First-principles data

[DFT-r2SCAN] Cs2ClI [R-3m], neutral Cl interstitial (Cl_i), calculated in a cell of 28 atoms: M_tot per cell = 1 μB, highest spin magnetic moment among all atomic sites = 0.239 μB
[DFT-PBEsol] Na3LiAl4O8 [C2], neutral Na vacancy (VNa) (site 2 of 2), calculated in a cell of 32 atoms: M_tot per cell = 1 μB, highest spin magnetic moment among all atomic sites = 0.113 μB